First-principles data

PBE predicts that LaYCl6 [P-6] has a V/N of 25.8 A^3/atom.
PBEsol gives the (010) surface of titanium iridium oxide (TiIrO4) [Cmmm, no. 65] (12.9 Å thick film) a γ_surf of 0.96 J m-2.
PET-MAD-S 1.6+D3(BJ) (machine-learned potential) predicts that CIn2S [P3m1, no. 156] has a c44 of 16.85 GPa, a Poisson's ratio νH in the Hill approximation of 0.317, a vL (polycrystal) of 4.633 km/s, a S-wave velocity of the polycrystalline material of 2.398 km/s and a θD from the mean sound velocity of 291.5 K.
PET-OMAD-S (machine-learned potential) predicts that As2MgSi [Pna21, no. 33] has a V/N of 23.5 A^3/atom.
optB88-vdW gives the B2NP(11-20) surface [P3m1, no. 156] (4.3 Å thick film) an electron affinity (EA) of 5.33 eV.
MACE-MPA-0+D3(BJ) (machine-learned potential) gives a 2D sheet of SSb2Te2 [R3m, no. 160] (thickness 1 layer) a formation energy from the elements of -0.09 eV per atom.
PBEsol predicts that the B27 SiTi(100) surface (6.5 Å thick film) (remark: doubtful) has a density of states within about 0.2 eV of the Fermi energy of 0.582 states/eV per atom.
WC gives a neutral Pd vacancy in PdTeSe [P3m1] (27-atom cell, from the pure elements) (remark: doubtful: it includes the strain energy of another functional's geometry) an energy of formation of 1.39 eV.
r2SCAN gives the (11-20) surface of copper zinc sulfide (CuZnS2) [P3m1, no. 156] (3.8 Å thick film) (remark: doubtful: it includes the strain energy of another functional's geometry) a γ_surf of 0.43 J m-2.
PBEsol gives AlAs2Ga2Sb [Cm, no. 8] (remark: doubtful: the gap is so narrow that the bands may be inverted) a direction-averaged hole mass mh (harmonic mean) of 0.074 mₑ.
PBE+D3(BJ) predicts that a 2D sheet of hafnium vanadium sulfide (HfVS4) [P2/c, no. 13] (thickness 1 layer) has a mean NN distance of 2.401 Å, a vertical distance between the top and bottom atoms of 2.953 Å, an a-axis lattice constant of 5.898 Å and a lattice parameter b of 6.857 Å.
PBEsol gives the (110) surface of Mn-Pd-Ni compound Mn2PdNi [P4/mmm, no. 123] (6.1 Å thick film) a density of states within about 0.2 eV of the Fermi energy of 0.640 states/eV per atom, a spin polarisation of the electronic states near the Fermi level of -22.86 % and a largest local spin magnetic moment μ_spin of 3.784 μ_B.
PBEsol gives the (001) surface of AgO4I [I41/a] (8.8 Å film) (remark: doubtful) a density of states within about 0.2 eV of the Fermi energy of 0.095 states/eV per atom.
PW91 predicts that a neutral Zr vacancy in ZrWAlC [P-6m2] (32-atom cell) has a density of states within about 0.4 eV of the Fermi energy of 0.538 states/eV per atom.
HSE06@PBE predicts that the CaClH(11-20) surface [P63/mmc, no. 194] (7.7 Å thick film) has an IP of 5.82 eV.
MACE-MPA-0+D3(BJ) (machine-learned potential) predicts that the (010) surface of Ga3P2As [Imm2] (17.5 Å film) has a γ_surf of 1.03 J m-2.